## Cl on O's site in amorphous In-Ga-Zn oxide (In:Ga:Zn = 4:2:3), charge +1, as a chloride ion, with Cl bonded to In at 2.54 Å, In at 2.56 Å, In at 2.57 Å
DFT (r2SCAN) results
remark: a learned potential made the glass
highest harmonic frequency from a partial Hessian of the defect atoms only: 280 1/cm
net Bader charge of that chlorine atom: -0.64 e

## F on O's site in amorphous In-Ga-Zn oxide (In:Ga:Zn = 1:1:4), charge +1, as a fluoride ion, with F bonded to Ga at 2.05 Å, In at 2.22 Å, Zn at 2.46 Å
DFT (r2SCAN) results
remark: a learned potential made the glass
highest harmonic frequency from a partial Hessian of the defect atoms only: 314 1/cm
net Bader charge of that fluorine atom: -0.80 e